Computed values

According to r2SCAN, orthorhombic HfNbIr2Si2 (Pmn2_1) has a heat of formation of -1.0 eV atom⁻¹.

At the PBE level, monoclinic Ba2IrCuGe2 (P2_1) shows a heat of formation of -0.5 eV atom⁻¹.

At the r2SCAN+rVV10 level, hexagonal YCoGeH2 (P6_3/mmc) shows a heat of formation of -0.6 eV atom⁻¹.

At the r2SCAN+rVV10 level, orthorhombic Tl3ZnBr5 (Pnma) shows a heat of formation of -1.0 eV atom⁻¹.